Computed values

Calculations on the band of the Ge-H stretch of GeH bonded to three Si (one mode per cell) at the reacting site after the step Cl* + H* → HCl(g) (with one atom from each of two neighbouring top atoms that aren't dimerised (SiH-Cl and GeH-H); each site atom also has an outer H) on otherwise H-covered Si(001)-2×1 (2.4 nm² cell) with rev-vdW-DF2 (remark: the product may have lower forms) yield a harmonic wavenumber of 1984 cm-1.